First-principles data

| formula | space group | system | functional | remark | result |
|---|---|---|---|---|---|
| TiRuGe(001) slab | P4/nmm | d_slab = 6.1 Å | revPBE | doubtful | electronic density of states near the Fermi level (within about 0.2 eV) 0.259 states/eV per atom |
| TaNbCN | Imm2 | - | DFT (PBE) | - | electronic density of states near the Fermi level (within about 0.2 eV) 0.524 states/eV per atom |
| MoGeSi(110) slab | I4mm | d_slab = 11.6 Å | DFT (PBE) | - | electronic density of states near the Fermi level (within about 0.2 eV) 0.556 states/eV per atom |
| Sc₂SeTe₂ | R-3m | - | LDA (VWN) | - | electronic density of states near the Fermi level (within about 0.2 eV) 0.090 states/eV per atom |
| gamma-TiCu(001) slab | P4/nmm | d_slab = 5.9 Å | DFT (PBEsol) | - | electronic density of states near the Fermi level (within about 0.2 eV) 2.369 states/eV per atom |
| ZnSnCTe | R3m | (11-20) surface, 5.6 Å film | DFT (PBEsol) | - | electronic density of states near the Fermi level (within about 0.2 eV) 0.239 states/eV per atom |
| TiWN2 | P-6m2 | - | DFT (PBEsol) | - | electronic density of states near the Fermi level (within about 0.2 eV) 0.223 states/eV per atom; ⟨vF⟩ 2.429 10⁵ m/s |
| TiPBr | Pmmn | - | optB88-vdW | - | electronic density of states near the Fermi level (within about 0.2 eV) 0.202 states/eV per atom |
| TaGeSi(001) slab | C2 | d_slab = 6.7 Å | DFT (PBEsol) | - | electronic density of states near the Fermi level (within about 0.2 eV) 0.774 states/eV per atom |
| Ta2CSe | Imm2 | (010) surface, 4.8 Å film | DFT (PBEsol) | - | electronic density of states near the Fermi level (within about 0.2 eV) 0.735 states/eV per atom |
| PtNiGe₂(010) slab | P2₁/m | d_slab = 7.3 Å | r2SCAN+rVV10 | - | electronic density of states near the Fermi level (within about 0.2 eV) 0.497 states/eV per atom |
| Nb₂WCrN₂ | P4mm | - | DFT (PBEsol) | - | electronic density of states near the Fermi level (within about 0.2 eV) 0.331 states/eV per atom |
| WMo(110) slab | Cmme | d_slab = 7.7 Å | PBE+rVV10L | - | electronic density of states near the Fermi level (within about 0.2 eV) 0.909 states/eV per atom |
| hexagonal Ni₃Sn(0001) slab | - | d_slab = 8.4 Å | DFT (LDA) | doubtful | electronic density of states near the Fermi level (within about 0.2 eV) 0.857 states/eV per atom |
| WGeSi | I4mm | (100) surface, 4.9 Å film | DFT (PBE) | - | electronic density of states near the Fermi level (within about 0.2 eV) 0.493 states/eV per atom |
| CuFeI₄ | P2/m | atomically thin sheet, 1L | DFT (LDA) | - | electronic density of states near the Fermi level (within about 0.2 eV) 1.071 states/eV per atom; near-EF spin polarization -37.36 %; maximum local spin moment 3.408 μB |
| D023 hafnium trialuminide | I4/mmm | - | DFT (LDA) | - | electronic density of states near the Fermi level (within about 0.2 eV) 0.282 states/eV per atom |
| hcp yttrium(11-20) slab | - | d_slab = 9.0 Å | DFT (r2SCAN) | - | electronic density of states near the Fermi level (within about 0.2 eV) 1.869 states/eV per atom |
| RhCuAl2 | P4/mmm | - | DFT (LDA) | - | electronic density of states near the Fermi level (within about 0.2 eV) 0.296 states/eV per atom; ⟨vF⟩ 7.195 10⁵ m/s |
| CoNiSi₄ | P4/mmm | - | revPBE | - | electronic density of states near the Fermi level (within about 0.2 eV) 0.184 states/eV per atom |
| TaWSi₄ | Cmmm | - | PW91 | - | electronic density of states near the Fermi level (within about 0.2 eV) 0.234 states/eV per atom |
| TiPdSi₂(100) slab | Pmn2₁ | d_slab = 7.8 Å | DFT (PBE) | - | electronic density of states near the Fermi level (within about 0.2 eV) 0.479 states/eV per atom |
| WMo₃(010) slab | Immm | d_slab = 8.9 Å | DFT (PBE) | - | electronic density of states near the Fermi level (within about 0.2 eV) 0.882 states/eV per atom |
| RhCuAl₄(100) slab | I422 | d_slab = 8.9 Å | DFT (LDA) | doubtful | electronic density of states near the Fermi level (within about 0.2 eV) 0.400 states/eV per atom |
| Ni2GeSi | - | (001) film, about 12 Å thick (on the ordered crystal's own axes) | DFT (PBE) | - | electronic density of states near the Fermi level (within about 0.2 eV) 0.452 states/eV per atom |
| Cu₂HfP₂(0001) slab | P-3m1 | d_slab = 6.1 Å | DFT (LDA) | - | electronic density of states near the Fermi level (within about 0.2 eV) 0.196 states/eV per atom |
| WMo2 | P-3m1 | (10-10) surface, 7.7 Å film | DFT (r2SCAN) | - | electronic density of states near the Fermi level (within about 0.2 eV) 0.779 states/eV per atom |
| CoCu(100) slab | C2/m | d_slab = 16.2 Å | vdW-DF-cx | - | electronic density of states near the Fermi level (within about 0.2 eV) 0.961 states/eV per atom; near-EF spin polarization -62.61 %; maximum local spin moment 1.612 μB |
| Nb₂TaCN₂(110) slab | I4mm | d_slab = 4.4 Å | DFT (LDA) | - | electronic density of states near the Fermi level (within about 0.2 eV) 0.519 states/eV per atom |
| VO2 | - | (100) film, about 11 Å thick, with Se for the outermost O | DFT (LDA) | - | electronic density of states near the Fermi level (within about 0.2 eV) 0.611 states/eV per atom; near-EF spin polarization 31.76 % |
| Hf₂VS₄Se₂ | Cm | atomically thin sheet, 2-layer slab | PBE+D3(BJ) | - | electronic density of states near the Fermi level (within about 0.2 eV) 0.482 states/eV per atom; near-EF spin polarization 86.41 %; maximum local spin moment 1.095 μB |
| B19 TiPd(100) slab | - | d_slab = 11.5 Å | DFT (r2SCAN) | - | electronic density of states near the Fermi level (within about 0.2 eV) 1.284 states/eV per atom |